Simulation summary

compound  space group  case  functional  net spin on all the Ga atoms [electrons]  net spin on all the In atoms [electrons]  net spin on all the O atoms [electrons]  net spin on all the Si atoms [electrons]  net spin on all the Zn atoms [electrons]
monoclinic ZnGaInO4  P2/m  Zn_Ga–Si_Ga complex, Ga and Zn ordered in rows, charge +1, spin 1/2, about C1 symmetry  r2SCAN on HSE06 geometries  -0.01  -0.01  0.95  0.00  0.06